Calculated properties

We ran r2SCAN on GaInO3 in Pnma, no. 62 and found that its formation energy is -1.97 eV/atom.
When BaNdAlO4 in P212121 is calculated with r2SCAN, the formation energy is -3.38 eV/atom.
We ran r2SCAN on Cd2GeS4 in I-4, no. 82 and found that its formation energy is -0.63 eV/atom.
We ran r2SCAN on AgO3Sr2 in Immm, no. 71 and found that its formation energy is -2.11 eV/atom.
When Ca4MgTe5 in R-3m is calculated with r²SCAN+rVV10, the formation energy is -1.72 eV/atom.
We ran r²SCAN+rVV10 on As4K12O17 in P1, no. 1 and found that its formation energy is -1.83 eV/atom.
We ran r2SCAN on Al16Cu12NaO48Th2Tl in Fm-3, no. 202 and found that its formation energy is -2.25 eV/atom.
When CsTi3Bi3 in C2/m (no spin) is calculated with r²SCAN+rVV10, the formation energy is -0.38 eV/atom.
We ran HSE06 on HfMnN2 in Pna21, no. 33 and found that its formation energy is -1.18 eV/atom.
When Ge9Te2 in P-4m2, no. 115 is calculated with r²SCAN+rVV10, the formation energy is 0.01 eV/atom.
We ran r2SCAN on MoN5Si2Ta in P3m1, no. 156 and found that its formation energy is -1.09 eV/atom.
When GeO33Sn7W8 in P1, no. 1 is calculated with r²SCAN+U, the formation energy is -1.96 eV/atom.